HfNb2Mo (Immm) by PET-MAD-S 1.6 (machine-learned potential) → cell volume per atom 18.5 Å3/atom
Ti4Te3Se (C2), on the lattice of Hf4Te3Se by r²SCAN → average nearest-neighbor distance 2.799 angstrom, mean distance between the titanium site and the 6 closest atoms 2.852 angstrom
SrYAuSTe2 (Cmcm) by r²SCAN (remark: without LO-TO splitting) → highest Γ-point phonon frequency 215 cm^-1
FeC2N2S2 (C2/m), -1.5% uniaxial strain along [100] by r²SCAN+rVV10 (remark: not the ground state) → longest S–X distance (X = first-shell neighbor) 1.638 angstrom, mean transverse strain ε_trans 0.423 %
ZrTi5Te4 (Cmmm) by PET-OMAD-S (machine-learned potential) (remark: doubtful: it includes the strain energy of another functional's geometry) → ΔE_mix vs. I4/mmm Zr3Te2 and I4/mmm Ti3Te2 24.13 meV per atom
LaLuNb2O8 (Cm) by r²SCAN → shortest bond length from O to its first coordination sphere 1.819 angstrom, longest O–X distance (X = first-shell neighbor) 2.394 angstrom
alpha-silver gallium oxide (R-3m), +4.5% shear strain between [11-20] and [0001] by PBEsol+D3(BJ) → computed energy gap 0.71 eV; vs experiment: unstrained AgGaO2 (α, delafossite, R-3m): band gap 2.38 eV
Ga4Se3S (Cm) by PET-OMAD-S+D3(BJ) (machine-learned potential) → lowest ω_opt(Γ) (< 0 if imaginary) 52.53 cm^-1
InGaAlN3 (P3m1), at 5 GPa by HSE → computed energy gap 2.05 eV
NaLiBe2As2 (P-3m1) by GGA-PBEsol → hole effective mass (harmonic mean over directions) 0.351 mₑ, polycrystalline shear modulus in the Voigt-Reuss-Hill approximation 36.55 GPa, E_Hill 87.54 GPa, elastic stiffness c11 174.9 GPa, elastic stiffness c12 41.48 GPa
Hf2Te5Se (Pm) by BEEF-vdW → cell volume per atom 29.9 Å3/atom
CaLa3 (P-6m2), on the lattice of CaY3 by r²SCAN → (ρλ)_c 35.37 10⁻¹⁶ Ω m²